DFT results

We ran DFT-r2SCAN on a self-trapped electron polaron in CuBSeS [Cc] (remark: no self-trapped carrier was found) and found that its trapping energy is 0.00 eV.